Computed values

## trigonal CdAl2SnO6 in P-3m1, No. 164, point defect Bi_Cd, on 1 of 4 sublattice sites
r²SCAN results
remark: doubtful
substitution energy: 0.01 eV